Computed values

We ran r²SCAN on Cu2SBr (I-42d) and found that its formation energy is -0.35 eV/atom.
We ran r²SCAN on TiVB$_4$ (P6/mmm) and found that its formation energy is -0.94 eV/atom.
When CrO (Pmmn) is calculated with r2SCAN+U, the formation energy is -1.74 eV/atom.
When Ag16In15AsSe16S16 (C2) is calculated with r²SCAN, the formation energy is -0.52 eV/atom.
When NaPt2Se3 (P-3m1) is calculated with r2SCAN+rVV10, the formation energy is -0.64 eV/atom.
We ran r²SCAN on Li$_{16}$Tl$_{15}$Zn$_{16}$CrS$_{32}$ (P1) and found that its formation energy is -0.93 eV/atom.
When Cs2AgTaS4 (Fddd) is calculated with r2SCAN+rVV10, the formation energy is -1.25 eV/atom.
When InSbS$_4$ (P2/m) is calculated with rev-vdW-DF2, the formation energy is -0.29 eV/atom.
We ran r2SCAN+rVV10 on SrCaMgP$_2$ (Cmc2$_1$) and found that its formation energy is -1.27 eV/atom.
We ran r²SCAN on Zr$_{20}$Ru$_4$Sb$_8$F (Cm) (spin polarisation off) and found that its formation energy is -0.78 eV/atom.
When Ca$_2$Ga$_3$ (Cmcm) is calculated with r²SCAN, the formation energy is -0.39 eV/atom.
We ran r²SCAN on Zr$_3$Mn$_8$Al (P3m1) and found that its formation energy is -0.16 eV/atom.
We ran r²SCAN on InSb$_3$F$_{18}$ (P$\bar{3}$c1) and found that its formation energy is -2.50 eV/atom.
We ran HSEsol on Pb7MgSn8Te16 (Cm) and found that its formation energy is -0.39 eV/atom.
We ran r²SCAN on Ag$_{26}$ZnF$_{27}$ (Fm$\bar{3}$m) and found that its formation energy is -1.20 eV/atom.
We ran r²SCAN on ordered Hf$_{0.5}$Ti$_{0.5}$W$_2$ (F$\bar{4}$3m) and found that its formation energy is -0.06 eV/atom.
When Ba$_5$Ga$_4$Se$_{10}$ (C2) is calculated with r²SCAN, the formation energy is -1.58 eV/atom.
When NbPt (Pmma) is calculated with r²SCAN, the formation energy is -0.69 eV/atom.
When La$_5$IrSe$_4$ (I4/m) is calculated with r²SCAN, the formation energy is -1.98 eV/atom.
We ran r²SCAN on CuCd$_2$GaS$_4$ (Pmn2$_1$) and found that its formation energy is -0.74 eV/atom.
When MgNbN$_2$ (P6$_3$/mmc) is calculated with r²SCAN, the formation energy is -1.12 eV/atom.
When ScAl(BO3)2 (R-3) is calculated with r²SCAN, the formation energy is -3.12 eV/atom.
We ran r²SCAN on Dy$_2$Ir$_3$Al$_9$ (Cmcm) and found that its formation energy is -0.95 eV/atom.
We ran r2SCAN+rVV10 on Ti$_3$Al$_2$O (P4$_1$32) and found that its formation energy is -1.31 eV/atom.
When MgFe$_2$Se$_4$ (P$\bar{1}$) is calculated with r²SCAN, the formation energy is -0.61 eV/atom.
We ran r²SCAN on Y$_4$TiN$_4$ (I4/m) and found that its formation energy is -1.63 eV/atom.
When LaPt3Ga2 (P6/mmm) is calculated with r²SCAN, the formation energy is -1.01 eV/atom.
We ran r²SCAN on Li$_4$Ba$_3$Bi$_4$ (Immm) and found that its formation energy is -0.95 eV/atom.
We ran r²SCAN on pilsenite (Bi$_4$Te$_3$) and found that its formation energy is -0.20 eV/atom.
When Ba$_8$Bi$_4$O$_{17}$ (Cm) is calculated with HSE, the formation energy is -1.98 eV/atom.
We ran r²SCAN on Cr$_3$AlB$_4$ (Pmmm) and found that its formation energy is -0.38 eV/atom.
We ran r²SCAN on β-BaZn$_2$P$_2$ and found that its formation energy is -0.82 eV/atom.